First-principles data

compound  case  theory  computed band-gap energy [eV]
MgHf2Ni2  (100) thin film, thickness t ≈ 7 Å (ordered-cell indices), Zr substitution at the outermost Hf sites  HSE  0.00